First-principles data

formula & space group & functional & result \\
\hline
Ir$_2$Se$_3$ & R$\bar{3}$c & r²SCAN & electron–LO-phonon coupling constant α$_e$ 0.059; electron-polaron binding energy E$_b$ 1.8 meV; electron polaron mass 0.90 m_e; Frohlich coupling strength for holes 0.037; hole polaron binding energy 1.1 meV; polaronic hole mass 0.37 m_e \\
normal spinel ZnLi$_2$Cl$_4$ & - & r²SCAN & electron–LO-phonon coupling constant α$_e$ 2.56; electron-polaron binding energy E$_b$ 110 meV; electron polaron mass 0.72 m_e; Frohlich coupling strength for holes 6.24; effective LO phonon energy ħω_LO 41 meV \\
ZnBaSi$_3$O$_8$ & P$\bar{1}$ & r²SCAN & electron–LO-phonon coupling constant α$_e$ 2.90; electron-polaron binding energy E$_b$ 154 meV; electron polaron mass 0.87 m_e; effective LO phonon energy ħω_LO 51 meV \\
K2PtCl4 & P4/mmm & r2SCAN+rVV10 and r2SCAN & electron–LO-phonon coupling constant α$_e$ 3.99; electron-polaron binding energy E$_b$ 84 meV; effective LO phonon energy ħω_LO 20 meV \\
NaZnSiO₄H & P2₁2₁2₁ & r²SCAN & electron–LO-phonon coupling constant α$_e$ 2.62; electron-polaron binding energy E$_b$ 161 meV; electron polaron mass 0.77 m_e; Frohlich coupling strength for holes 6.38; effective LO phonon energy ħω_LO 59 meV \\
2H-YCuO2 & P63/mmc & r²SCAN & electron–LO-phonon coupling constant α$_e$ 1.73; electron-polaron binding energy E$_b$ 98 meV; electron polaron mass 1.1 m_e; effective LO phonon energy ħω_LO 55 meV \\
RhMnTiSi & F$\bar{4}$3m & r²SCAN & electron–LO-phonon coupling constant α$_e$ 0.255; electron-polaron binding energy E$_b$ 13 meV; electron polaron mass 0.66 m_e; Frohlich coupling strength for holes 0.207; hole polaron binding energy 10 meV; polaronic hole mass 0.50 m_e \\
Sr2Ca2Sb2O & I4/mmm & r2SCAN+rVV10 and r2SCAN & electron–LO-phonon coupling constant α$_e$ 0.888; electron-polaron binding energy E$_b$ 25 meV; electron polaron mass 0.26 m_e; Frohlich coupling strength for holes 1.19; hole polaron binding energy 33 meV; polaronic hole mass 0.51 m_e \\